Calculated properties

Al3Hf2Ir2NiZr (No. 38) | r2SCAN meta-GGA | electric field gradient Vzz at Ir 43.4 ×10²¹ V/m² | asymmetry parameter of the electric field gradient at Ir 0.03 | magnitude of the Ir quadrupole coupling constant 857 MHz | maximum iridium nuclear quadrupole resonance (NQR) frequency 429 MHz
PrPtSi (No. 109) | r2SCAN meta-GGA | electric field gradient Vzz at Pt 40.2 ×10²¹ V/m² | asymmetry parameter of the electric field gradient at Pt 0.10
HfSe4V (No. 12) | r²SCAN with spin–orbit coupling | local orbital moment on Hf with [1 0 −0.79] as the spin quantisation axis -0.006 μB | local orbital moment on V with [1 0 −0.79] as the spin quantisation axis -0.028 μB
Ba2Cr2CsH11 (No. 139) | r2SCAN meta-GGA | AFM–PM transition temperature TN 13 K | MFA critical temperature Tc 156 K | θCW -160 K | magnon bandwidth 13 meV | largest spin-wave velocity 7.2 km/s | spin-wave velocity along the slowest direction 2.7 km/s
O6Ta2Zn (No. 60), Mn on the Zn site (MnZn), Δμ at the growth limit of lowest defect ΔHf | r²SCAN with HSE06 band edges | charge-state 0 formation energy (EF at the VB maximum) 0.04 eV
CoIr2Ni4 (No. 12) | r2SCAN meta-GGA | asymmetry parameter of the electric field gradient at Co 0.06 | electric field gradient Vzz at Ir 2.33 ×10²¹ V/m² | asymmetry parameter of the electric field gradient at Ir 0.69
Mg6O8VZn (No. 123) | r²SCAN with spin–orbit coupling | anisotropy constant K 0.010 MJ/m³ | magneto-crystalline anisotropy energy E_MCA 0.0095 meV per magnetic atom
O6RaRu2 (No. 162) | r2SCAN meta-GGA | AFM–PM transition temperature TN 353 K